Simulation summary

compound & symmetry & method & density [g/cm³] & mean distance to the nearest neighbour [Å] & lattice constant a [Å] & lattice constant c [Å] & mean distance from the Mn site to its 2 nearest neighbours [Å] \\
\hline
C2 Cd2 Mn3 Ni3 & P4mm & DFT (PBE) & 8.181 & 2.096 & 3.915 & 7.811 & 1.960 \\